Sr2ZrPbO6 (P21/c) | mBEEF (remark: doubtful: it includes the strain energy of another functional's geometry) | formation energy -2.8 eV atom⁻¹
BaZnGa3 (I-4m2) | DFT-PBEsol | second-order elastic constant C33 88.17 GPa | second-order elastic constant C44 45.39 GPa | Poisson's ratio νH in the Hill approximation 0.238 | polycrystalline longitudinal sound velocity 3.995 km s⁻¹ | polycrystalline transverse sound velocity 2.341 km s⁻¹ | θD from elastic constants 278.6 K
InGa3Sb3As (P3m1) | hybrid DFT (HSE06) | DOS within ~0.2 eV of EF 0.025 states/eV per atom
AsSCl (P63mc) | GAM (remark: doubtful: it includes the strain energy of another functional's geometry) | formation energy -0.2 eV atom⁻¹
nickel disulfide (Pa-3), in the unit cell of AgS2 | hybrid DFT (HSE06) | calculated Eg 1.6 eV; vs measured: unstrained NiS2 (pyrite, Pa-3): band gap 0.3 eV
TaV3C2N2 (P3m1) | MS0 | calculated Eg 0.0 eV
LaRhP (P63/mmc) | sX-LDA (remark: doubtful: the average over energy may be far from the value at the Fermi level itself, and can even change the other way) | DOS within ~0.2 eV of EF 0.556 states/eV per atom
Mg2AuIn (P4/mmm) | PET-OMAD-S (machine-learned potential) | mean atomic volume 19 Å³ per atom
BaCuYSe3 (P21/m) | vdW-DF3-opt1 (remark: doubtful: it includes the strain energy of another functional's geometry) | formation energy -1.6 eV atom⁻¹
NaLuO2 (P63/mmc) | DFT-PBEsol | total (electronic + ionic) dielectric constant 15
Rb2NaTa3O9 (P-3m1) | HISS+SOC | calculated Eg 4.2 eV
MgCuGaSe3 (Cm) | rMS-RPBEl | hole effective mass mh* harmonically averaged over directions 0.763 mₑ
SrNi2B2N (I4/mmm), on the lattice of SrRh2B2N | TM | DOS within ~0.2 eV of EF 0.556 states/eV per atom
Cs2BaCl2Br2 (I4/mmm) | SevenNet-0 (machine-learned potential) (remark: without LO-TO splitting) | highest Γ-point phonon frequency 203 cm⁻¹
LaPtGe2Si (I4mm) | DFT-PBEsol | compression modulus 114 GPa
Al3Ni2 (Immm) | WC | DOS within ~0.2 eV of EF 0.430 states/eV per atom
Ga3Al2P2Sb3 (R3m), under biaxial strain of +1% in the (0001) plane | SCAN | calculated Eg^dir 0.453 eV
beta-magnesium pyrophosphate | DFT-PBEsol | θD from elastic constants 696.1 K
GaAsS4 (I-4), in the unit cell of AlAsS4 | PBE0 | calculated Eg 3.6 eV
LuTi2InC (P4/mmm) | DFT-PBEsol (remark: without LO-TO splitting) | highest Γ-point phonon frequency 611 cm⁻¹
Ni3AgN (Pm-3m), under biaxial strain of +1.5% in the (001) plane | hybrid DFT (HSE06) | calculated Eg 0.0 eV
MgScHf (P3m1) | DFT (r2SCAN) (remark: doubtful) | basal-plane resistivity due to electron-phonon scattering at 300 K 107.1 μΩ cm | 300 K lattice-scattering resistivity along c 335.7 μΩ cm | e-ph coupling constant 0.437 | mean free path of electrons at 300 K 2.108 nm
NbRhCo4 (F-43m) | DFT (LDA) | DOS within ~0.4 eV of EF 1.569 states/eV per atom | spin polarization ratio near the Fermi energy -34.92 % | maximum spin magnetic moment on a single atom 0.868 μB
Zn2SiO4 (I-42d), at 9 GPa | DFT-PBEsol | lowest optical phonon frequency at Γ (imaginary shown as negative) 82.53 cm⁻¹ | relative permittivity εr (electronic contribution, averaged over directions) 3.497 | directionally averaged long-wavelength refractive index 1.870 | refractive index difference ne − no -0.024; vs measured: Zn2SiO4 (willemite, R-3) at ambient pressure: refractive index 1.69 (at 589 nm, single value), size of the birefringence 0.03 (at 589 nm)